Calculated properties

- β-Ga2O3: HSE06@PBE computed bandgap energy 4.04 eV; vs measured: band gap = 4.9 eV (bulk)
- Tl2TiF6 (space group P-3m1): PBEsol V/N 15.9 Å^3/atom
- Zr2TaC2N (space group I4/mmm, no. 139), (0 0 1) surface plane, t_film = 6.8 Å: r²SCAN E_vac − EF 2.96 eV
- InGaAlN3 (space group P21), (001) surface, 9.8 Å film: PBE (remark: doubtful: it includes the strain energy of another functional's geometry) γ_surf 1.95 J/m²
- Mo, (0 0 1) surface plane, t_film = 7.8 Å: LDA computed bandgap energy 0.00 eV; vs measured: bulk Mo (Im-3m): band gap = 0 eV (a metal, no gap)
- TiMoTe4 (space group P-6m2, no. 187), neutral vacant Mo site, 24-atom supercell, referenced to the pure elements: PBE (remark: doubtful: it includes the strain energy of another functional's geometry) defect formation enthalpy ΔHf 2.82 eV
- scheelite-type AgReO4: HSE06@PBE computed widest band gap in the vicinity of the Fermi level 3.786 eV, computed occupied-unoccupied gap 3.786 eV
- HAlS2, sheet: PBEsol E_vac − E_CBM 3.52 eV
- CuGaSTe (space group Pm), sheet, 1 layer: PBE+D3(BJ) formation enthalpy -0.06 eV/atom
- AuCuAl4 (space group Cmme), (110) surface, 11.0 Å film: r²SCAN E_vac − EF 4.49 eV
- NbTiN2 (space group P-3m1, no. 164), (10-10) surface plane, t_film = 10.1 Å: r²SCAN (remark: doubtful: it includes the strain energy of another functional's geometry) γ_surf 1.94 J/m²
- Cr2GaC MAX phase, neutral vacant Cr site, 32 atoms per supercell: PBEsol density of states within about 0.4 eV of the Fermi energy 0.774 states/eV per atom, DOS spin polarization near EF 4.36 %, M_tot per cell 1.585 Bohr magnetons, maximum spin magnetic moment on a single atom 0.521 Bohr magnetons